Simulation summary

formula & symmetry & system & theory & remark & result & experiment \\
\hline
24R-carborundum & R3m & Al on the Si site (Al$_{\mathrm{Si}}$), at (0, 0, 0.71), Wyckoff 3a & HSE06 & further charges may be stable & charge-state transition level (−1/0) referenced to the VBM 0.35 eV; charge-state transition level (−1/0) under the CBM 2.26 eV & SiC (6H, P63mc): defect level above the valence band = 240 meV (for Al, shallow acceptor), defect level above the valence band = 0.23 eV (for Al, acceptor) \\
wurtzite AlN & P63mc & S on N's site next to Zr on Al's site & HSE06 & shallow levels aren't counted & maximum stable charge 2 e; q$_{min}$ (most negative stable charge) -1 e & - \\
ordered Ga$_{0.25}$Al$_{0.75}$P (100) & P$\bar{4}$3m & terminated by Al (out of GaAl) over 2 P, from the bulk band edges & r2SCAN & - & ionisation energy 5.58 eV & - \\
CuCrO2 & P63/mmc & (10-11) surface, ending in half a plane of Cr over O & r2SCAN+U & - & E$_{SS}$ − E$_V$ (filled surface states) 0.21 eV; energy separation of unfilled surface states below the conduction-band bottom 0.99 eV; mean of the two principal surface stresses (tension positive) 0.1 N/m & - \\